Calculated properties

vdW-DF3-opt1 run on C3BrN in P21/m, monoclinic (remark: doubtful: it relaxed to a cell whose proportions differ from the given one's by over 8%) finished: E_f = 0.71 eV atom⁻¹